PET-OMAD-S (machine-learned potential) run on AuGeIn [F-43m, #216] finished: E_form = 0.09 eV/atom
DFT-HSE06 run on Sr3InO [Pm-3m] finished: E_form = -1.32 eV/atom